Simulation summary

[r2SCAN+rVV10] one F atom on free-standing graphene with a six-atom hole (one ring), where it lands: magnitude of the strongest oppositely oriented atomic moment, PAW-sphere integration = 0.58 Bohr magnetons, maximum local moment magnitude, PAW-sphere integrated = 0.59 Bohr magnetons